Calculated properties

Task: estimate the DFT (LDA) result for SnGeSe4 (P-3m1) (1 + 1 superlattice).
Answer: electronic density of states near the Fermi level (within about 0.4 eV) 0.258 states/eV per atom

Q: What does PBE+D3(BJ) give for a sheet of PtSe2 (two layers, parallel, Se over a deeper Se)?
A: The interlayer binding energy of the bilayer is 0.577 J/m^2.

Task: estimate the PBE+D3(BJ) result for an atomically thin sheet of VS$_{2}$ (vanadium(IV) sulfide) (untwisted bilayer, S facing a hollow of the other layer).
Answer: a 3.137 Å, mean nearest-neighbor separation 2.343 Å, thickness excluding van der Waals radii 8.774 Å and spacing d between monolayer centers in the bilayer 5.789 Å

Q: What does PBE+rVV10L give for ordered CaTe$_{0.5}$Se$_{0.5}$ (P4/mmm) (1:1 superlattice)?
A: The directionally averaged hole effective mass (harmonic mean) is 0.338 m₀.

Task: estimate the DFT-PBE result for Cu$_{2}$NiIr (P3m1).
Answer: calculated VBM–CBM gap 0.00 eV

Task: estimate the DFT-PBEsol result for SnCsClBr$_{2}$ (P4/mmm) (remark: doubtful: it includes the strain energy of another functional's geometry).
Answer: formation energy -1.40 eV/atom

Q: What does PBE+D3(BJ) give for MoNbS$_{4}$ (P$\bar{6}$m2)?
A: The a is 3.223 Å, the cell parameter along the c axis is 11.95 Å, the ρ is 4.898 g/cc, the mean nearest-neighbor separation is 2.432 Å and the average distance d$_{avg}$ from S to the 3 nearest atoms is 2.432 Å.

Task: estimate the MACE-MPA-0+D3(BJ) (machine-learned potential) result for In$_{2}$AgCuS$_{4}$ (P$\bar{4}$m2) (1:1 superlattice).
Answer: G$_{Hill}$ 17.48 GPa, Young's modulus E in the Hill approximation 48.07 GPa, elastic stiffness coefficient c$_{11}$ 100.6 GPa, elastic stiffness coefficient c$_{12}$ 34.93 GPa, elastic stiffness coefficient c$_{13}$ 56.59 GPa and elastic stiffness coefficient c$_{33}$ 79.30 GPa

Q: What does PBE+D3(BJ) give for ordered SnSSe$_{0.75}$Te$_{0.25}$ (P3m1)?
A: The average volume per atom is 24.5 A^3/atom.

Task: estimate the r²SCAN+rVV10 result for AuAg (P4/mmm) (1:1 superlattice).
Answer: ρ × λ parallel to the c axis 10.18 10⁻¹⁶ Ω m²

Q: What does DFT-r2SCAN give for CoPdBiAs (Pmm2)?
A: The ρ is 10.33 g/cc, the mean nearest-neighbor separation is 2.522 Å, the a is 3.818 Å, the cell length b is 5.531 Å, the cell parameter along the c axis is 6.841 Å and the average distance d$_{avg}$ from Bi to the 6 nearest atoms is 2.706 Å.

Q: What does DFT (LDA) give for SrMgF$_{4}$ (strontium magnesium tetrafluoride) (P4/mmm)?
A: The directionally averaged hole effective mass (harmonic mean) is 2.025 m₀.